First-principles data

According to r2SCAN meta-GGA, Hf2AgAu in No. 99 has a calculated band gap of 0.00 eV.